Calculations on CrMn2Se6 (C2/m, No. 12) with r2SCAN + spin-orbit coupling yield an orbital moments (spins along [1 0 −2], Mn) of 0.028 μB, an orbital moments (spins along [1 0 −2], Cr) of -0.012 μB, an orbital moments (spins along b, Mn) of 0.029 μB and an orbital moments (spins along b, Cr) of -0.009 μB. Calculations on Ru3Co3ScP4 (P-6m2, No. 187) with r2SCAN + spin-orbit coupling yield a magnetic anisotropy constant of 0.20 MJ/m³ and a magnetic anisotropy energy of 0.057 meV per magnetic atom. Calculations on PdIrLi2N (P4/mmm, No. 123) with r²SCAN yield a quadrupole coupling size (Ir) of 699 MHz and a highest NQR line (Ir) of 349 MHz. With r²SCAN, we obtain for PtRh3Y2 (R-3m, No. 166) a field gradient Vzz (Pt) of -20.5 ×10²¹ V/m² and a field gradient's asymmetry (Pt) of 0.00. With r2SCAN+rVV10, we obtain for TiN(001)/NaCl(001) a spacing of 2.99 Å. With GW (G0W0@r2SCAN), we obtain for Sr3CoInO6 (R-3c) a quasiparticle weight at conduction bottom of 0.71. Calculations on CaTa4O11(10-12) with a NiB(110) overlayer with r2SCAN+rVV10 (remark: this method failed a lab check: work of separation) yield a work of separation of 1.09 J/m². Calculations on the CdGeAs2(101)/AgAlSe2(101) heterojunction, lattice match 2 with r2SCAN+rVV10 with HSE06 band edges (remark: this method missed its lab check) yield a valence offset (film less substrate) of 0.75 eV. Calculations on MnSc3B7 (Cmcm, No. 63) with r2SCAN + spin-orbit coupling yield an orbital moments (spins along a, Mn) of 0.011 μB. With r2SCAN + spin-orbit coupling, we obtain for NiFe3Nb2 (P6_3/mmc, No. 194) an orbital moments (spins along c, Fe) of 0.054 μB and an orbital moments (spins along a, Fe) of 0.048 μB. With r2SCAN+rVV10, we obtain for Ca4SiN (Cmcm, No. 63) a volume of 24.9 Å³ per atom. With r²SCAN, we obtain for buetschliite (K2CaC2O6) (calculated at 300 K) a lattice thermal conductivity within one 100 nm grain (a) of 2.3 W/(m K), a lattice thermal conductivity within one 100 nm grain (b) of 2.3 W/(m K) and a lattice thermal conductivity within one 100 nm grain (c) of 1.5 W/(m K).